Simulation summary

At the r²SCAN+rVV10 level, AsSb3Te6 (R3m, No. 160) shows a magnetic moment per atom of 0.0 Bohr magnetons per atom.

At the r²SCAN+rVV10 level, Ag2HgS4Sn (Pmn21, No. 31) shows a shear modulus of elasticity of 12 GPa and a Young's modulus of 34 GPa.

At the r²SCAN level, Nb3Te2 (I4/mmm, No. 139) shows a formation enthalpy of -0.4 eV per atom.

According to r²SCAN, GaPtZr6 (P4/mmm, No. 123) has a formation enthalpy of -0.4 eV per atom.

At the r²SCAN level, a (100) slab of Hg2InZr5 (I4/mmm, No. 139) shows an E_vac − EF of 3.8 eV.

At the r²SCAN level, a (001) slab of MgO3Se (C2/c, No. 15) shows a surface energy σ of 0.5 J/m^2.

At the r²SCAN level, Ta2B (I4/mcm) (face: (0 0 1)) shows a weighted surface energy γ̄ (Wulff shape) of 3.28 J/m^2, a particle flatness (Wulff model) of 1.09, an elongation of the equilibrium crystal habit of 1, a Wulff shape sphericity Ψ of 0.97, a ΔEf (5 nm particle) of -0.242 eV per atom and an A({001})/A_total from the Wulff construction of 9 %.

At the r²SCAN level, AsCuGeHf (P4/nmm, No. 129) shows a formation enthalpy of -0.6 eV per atom.